First-principles data

4H-SiC (P63mc, no. 186) ((11-20) in-plane biaxial strain of +1%) was studied in GFN1-xTB (tight binding), where its strain energy per atom equals 3.164 meV atom⁻¹ and its average of the two in-plane principal stresses (tension taken as positive) equals 4.439 GPa. Co2LaBaO6 (P4/mmm, no. 123) ((001) in-plane biaxial strain of +2%) was studied in MACE-MPA-0 (machine-learned potential), where its strain energy per atom equals 3.302 meV atom⁻¹ and its average of the two in-plane principal stresses (tension taken as positive) equals 2.112 GPa. Ta3AlC2 (P63/mmc) (+3.6% biaxial strain in the (0001) plane, other dimensions held) was studied in MACE-MPA-0 (machine-learned potential), where its strain energy per atom equals 55.55 meV atom⁻¹ and its average of the two in-plane principal stresses (tension taken as positive) equals 16.88 GPa. Within GGA-PBEsol, half-Heusler BiNiY (F-43m, no. 216) (ε_biax = +3% in the (001) plane, all other strains zero) is found to have a strain energy per atom of 24.84 meV atom⁻¹ and an average of the two in-plane principal stresses (tension taken as positive) of 5.752 GPa. Nb2AgLiO6 (R3, no. 146) (ε_biax = +3.6% in the (0001) plane, all other strains zero) was studied in PET-OMAD-S (machine-learned potential), where its strain energy per atom equals 29.87 meV atom⁻¹ and its average of the two in-plane principal stresses (tension taken as positive) equals 10.15 GPa. NbWSi4 (C2/m) (+2.25% biaxial strain in the (100) plane, other dimensions held) was studied in PET-OMat-S (machine-learned potential), where its strain energy per atom equals 20.23 meV atom⁻¹ and its average of the two in-plane principal stresses (tension taken as positive) equals 9.331 GPa. Ga3AlSb2As2 (Pmm2) (+3% biaxial strain in the (100) plane, other dimensions held) was studied in PET-OMat-S (machine-learned potential), where its strain energy per atom equals 17.53 meV atom⁻¹ and its average of the two in-plane principal stresses (tension taken as positive) equals 3.265 GPa. Pb6SnS7 (R-3) (-3% uniaxial strain along [11-20], other dimensions held) was studied in GGA-PBE, where its strain energy per atom equals 7.532 meV atom⁻¹ and its σ_uniaxial (tensile > 0) equals -3.038 GPa. GeSiN2O (P21, no. 4) ((100) in-plane biaxial strain of +0.75%) was studied in r²SCAN, where its strain energy per atom equals 1.060 meV atom⁻¹ and its average of the two in-plane principal stresses (tension taken as positive) equals 1.796 GPa. CuGaW2O8 (P2) (+1.5% biaxial strain in the (010) plane) was studied in PET-OMat-S+D3(BJ) (machine-learned potential), where its strain energy per atom equals 3.985 meV atom⁻¹ and its average of the two in-plane principal stresses (tension taken as positive) equals 3.811 GPa. Within SevenNet-l3i5 (machine-learned potential), ZnCd4SeS4 (Cm, no. 8) ([010] axis strained uniaxially by +2.4%) is found to have a strain energy per atom of 2.067 meV atom⁻¹ and a σ_uniaxial (tensile > 0) of 1.087 GPa. Within MEAM (force field), MnCo2Fe3 (P4/mmm, no. 123) (ε_biax = -3% in the (001) plane, all other strains zero) is found to have a strain energy per atom of 28.95 meV atom⁻¹ and an average of the two in-plane principal stresses (tension taken as positive) of -14.12 GPa. Within EAM (force field), Fe2CoPd (P4/mmm) (-1.2% uniaxial strain along [001]) is found to have a strain energy per atom of 0.027 meV atom⁻¹ and a σ_uniaxial (tensile > 0) of -0.027 GPa. Within PET-OMat-S (machine-learned potential), ZrN (P63/mmc, no. 194) ((0001) in-plane biaxial strain of -1.5%) is found to have a strain energy per atom of 9.176 meV atom⁻¹ and an average of the two in-plane principal stresses (tension taken as positive) of -8.230 GPa. Within CHGNet 0.3.0 (machine-learned potential), Mn2Ta (P63/mmc, no. 194) ((0001) in-plane biaxial strain of +0.8%) is found to have a strain energy per atom of 0.870 meV atom⁻¹ and an average of the two in-plane principal stresses (tension taken as positive) of 1.151 GPa. Within GFN1-xTB (tight binding), HfTi3O8 (P2) (+2% uniaxial strain along [001], other dimensions held) is found to have a strain energy per atom of 3.011 meV atom⁻¹ and a σ_uniaxial (tensile > 0) of 4.837 GPa. MgCdZn2O4 (R3m) (+1.5% biaxial strain in the (11-20) plane) was studied in GGA-PBEsol, where its strain energy per atom equals 3.137 meV atom⁻¹ and its average of the two in-plane principal stresses (tension taken as positive) equals 3.038 GPa. SnSi2CGe2 (Imm2, no. 44) (+4.5% shear deformation between [001] and [100]) was studied in SevenNet-l3i5 (machine-learned potential) (remark: doubtful: it relaxed to a cell whose proportions differ from the given one's by over 8%), where its strain energy per atom equals 4.443 meV atom⁻¹ and its shear stress equals 1.578 GPa. ordered In0.5Ga1.5O3 (Cm, no. 8) (ε_biax = +1.5% in the (001) plane, all other strains zero) was studied in PET-OMAD-S+D3(BJ) (machine-learned potential), where its strain energy per atom equals 5.522 meV atom⁻¹ and its average of the two in-plane principal stresses (tension taken as positive) equals 5.041 GPa. Within SevenNet-0 (machine-learned potential), Al3P2As (P3m1, no. 156) (ε_biax = +2.4% in the (0001) plane, all other strains zero) is found to have a strain energy per atom of 14.64 meV atom⁻¹ and an average of the two in-plane principal stresses (tension taken as positive) of 4.334 GPa. Sn6In3CuAu2 (P3m1, no. 156) ((0001) in-plane biaxial strain of -0.8%) was studied in PET-OMat-S (machine-learned potential), where its strain energy per atom equals 0.445 meV atom⁻¹ and its average of the two in-plane principal stresses (tension taken as positive) equals -0.333 GPa. Within GGA-PBEsol, Ge2Si2C (R3m, no. 160) ((0001) in-plane biaxial strain of -3%) (remark: doubtful) is found to have a strain energy per atom of 16.72 meV atom⁻¹. TaTiSi2 (R-3m, no. 166) ((0001) in-plane biaxial strain of -1%) was studied in MACE-MPA-0 (machine-learned potential), where its strain energy per atom equals 1.644 meV atom⁻¹ and its average of the two in-plane principal stresses (tension taken as positive) equals -1.612 GPa. ZrGeSi4N8 (R3m, no. 160) ((11-20) in-plane biaxial strain of +2%) was studied in GGA-PBE, where its strain energy per atom equals 10.33 meV atom⁻¹ and its average of the two in-plane principal stresses (tension taken as positive) equals 8.135 GPa.